Simulation summary

When Ti3IrCo2 in P4/mmm is calculated with MACE-MPA-0 (machine-learned potential) (remark: doubtful: it relaxed to a cell whose proportions differ from the given one's by over 8%), the V/N is 13.8 Å³/atom. When the Co3Pt(100) surface in I4/mmm, no. 139 (9.0-Å-thick slab) is calculated with MACE-MPA-0 (machine-learned potential), the surface energy γ is 2.32 J/m². When a platinum-for-titanium substitution (12-fold site) in Ti5Te4 in I4/m, no. 87 (1 out of 15) is calculated with PBEsol, the ΔE_sub is -0.03 eV. When Fe6BGe2 in P-62m is calculated with WC, the net magnetization is 1.38 μB per atom. When Cd3InGaO6 in R3m, no. 160 is calculated with MACE-MPA-0+D3(BJ) (machine-learned potential), the elastic tensor component C44 is 17.94 GPa and the Hill-averaged Poisson ratio is 0.400. We ran r2SCAN+SOC on Zn substituting for Nb in CrB-type NbB in Cmcm (1 in 14) and found that its near-Fermi-level density of states (DOS, window half-width ≈ 0.4 eV) is 0.257 states/eV per atom. We ran SevenNet-l3i5 (machine-learned potential) on a cerium-for-titanium substitution (12-fold site) in Ti5Se4 in I4/m, no. 87 (1 out of 15) and found that its ΔE_sub is 1.16 eV. We ran rVV10 on a substitutional cadmium dopant (site 1 of 2) in ST12 Ge (1 out of 48) (remark: doubtful: it includes the strain energy of another functional's geometry) and found that its ΔE_sub is 1.16 eV. We ran PBEsol on the SrAl2TiO6(010) surface in C2/c, no. 15 (11.0-Å-thick slab) and found that its electron affinity χ is 3.98 eV. When neutral interstitial xenon in YRhAu2 in I-4m2, no. 119 (pure-element reservoirs, 32-atom supercell) is calculated with HSE06 (remark: doubtful: it includes the strain energy of another functional's geometry), the formation enthalpy is 7.99 eV. When a (100) film of SrAu2Al2 (~9 Å thick, indexed on the ordered crystal's axes, outermost Al replaced by Ga) is calculated with HISS+SOC, the near-Fermi-level density of states (DOS, window half-width ≈ 0.2 eV) is 0.471 states/eV per atom. When Se substituting for Te in SrTeO3 in P21/c (1 in 8) is calculated with r²SCAN, the ΔE_sub is 0.33 eV.